First-principles data

fluorite-type cobalt disilicide, (111) face, slab thickness = 18.6 Å / r²SCAN / work function 5.25 eV; vs measured: CoSi2 (Fm-3m): work function 4.55 eV (polycrystal)
KNaMg2F6 in P4/mmm, Rb substituting for K, 1 in 4 / PBE+D4 / substitution energy 0.19 eV